r2SCAN+SOC predicts that monoclinic lanthanum zirconium niobium nitride LaZrNbN3 [P21/m] (remark: doubtful: it includes the strain energy of another functional's geometry) has a formation energy per atom of -1.62 eV per atom.
r2SCAN gives orthorhombic tungsten chromium boride W3CrB4 [Imm2] a density of electronic states g(E) within roughly 0.2 eV on either side of the Fermi level of 0.395 states/eV per atom.
PBEsol predicts that orthorhombic Ni-Cu-Al compound Ni6Cu5Al [Immm] has a formation energy per atom of -0.11 eV per atom.
PET-OMAD-S (machine-learned potential) predicts that triclinic Pb2Sn2S3Te [P-1] has a Hill shear modulus of 25.97 GPa, an E_Hill of 66.56 GPa, a Voigt-Reuss-Hill Poisson ratio ν_VRH of 0.281, an isotropic aggregate V_P of 3.522 km/s, an isotropic aggregate V_S of 1.943 km/s and a Debye temperature derived from elastic moduli of 216.4 K.